We ran r²SCAN+rVV10 on C15H13ClN2O (P21) and found that its main component Vzz of the EFG tensor at O is -13.7 ×10²¹ V/m², its O-site field-gradient asymmetry parameter is 0.41, its magnitude of e²qQ/h at the O site is 8.51 MHz, its highest pure quadrupole resonance frequency of oxygen is 2.48 MHz, its main component Vzz of the EFG tensor at Cl is 34.1 ×10²¹ V/m² and its Cl-site field-gradient asymmetry parameter is 0.14.

When Ta3GaN (tantalum gallium nitride) (Cmcm) is calculated with r²SCAN, the Ta 5d orbital occupancy per atom is 3.8, the mean energy of the filled tantalum 5d states measured from the Fermi level is -3.07 eV, the Ga 4s orbital occupancy per atom is 1.1, the mean energy of the filled gallium 4s states measured from the Fermi level is -7.98 eV, the Ga 4p orbital occupancy per atom is 2.4 and the mean energy of the filled gallium 4p states measured from the Fermi level is -3.59 eV.

When C3H10I3NO3Pb (C2) is calculated with r²SCAN+rVV10, the formation energy per atom is -0.63 eV atom⁻¹.

We ran r²SCAN+rVV10 on C7H9Cl4Hg2NO (P-1) and found that its magnitude of e²qQ/h at the O site is 9.90 MHz and its highest pure quadrupole resonance frequency of oxygen is 2.63 MHz.

When Fe2TiTe3 (iron titanium telluride) (P2_1/m) is calculated with HSE06, the theoretical energy band gap is 0.00 eV.

We ran r²SCAN on Y2AsP (R-3m) and found that its ⟨q_Bader⟩(Y) is 1.85 e, its ⟨q_Bader⟩(As) is -1.81 e and its ⟨q_Bader⟩(P) is -1.89 e.

When the La-Mg-Pt-Zn compound La2MgPt3Zn4 (P-4m2) is calculated with r²SCAN, the La 5d orbital occupancy per atom is 2.4, the mean energy of the filled lanthanum 5d states measured from the Fermi level is -2.63 eV, the La 4f orbital occupancy per atom is 0.2, the mean energy of the filled lanthanum 4f states measured from the Fermi level is -2.12 eV, the Pt 5d orbital occupancy per atom is 9.2 and the mean energy of the filled platinum 5d states measured from the Fermi level is -3.35 eV.

When C11H9ClN2 (P-1) is calculated with HSE06, the theoretical energy band gap is 3.67 eV.

We ran r²SCAN shifted to the HSE06 gap on Tm2CuB4O10 (P2_1/c) and found that its n (E ∥ b, λ = 589 nm) is 1.77, its index of refraction at 14° to the a-axis for a wavelength of 589 nm is 1.82 and its n (λ = 589 nm, E at 13° to c) is 1.83.

We ran r²SCAN on the Dy-Pt-In compound DyPt4In (F-43m) and found that its In 5p orbital occupancy per atom is 1.9 and its mean energy of the filled indium 5p states measured from the Fermi level is -4.27 eV.

When Na2BSO4F3 (P-1) is calculated with r²SCAN, the K/G is 1.86, the longitudinal sound velocity vL is 4.37 km s⁻¹, the shear-wave speed cs is 2.44 km s⁻¹, the average speed of sound is 2.72 km s⁻¹, the θ_Debye is 356 K and the minimum lattice contribution to the thermal conductivity is 0.99 W/(m·K).

We ran r²SCAN+rVV10 on NaHgI (I4/mmm) and found that its DOS at EF with SOC is 0.07 per eV per atom.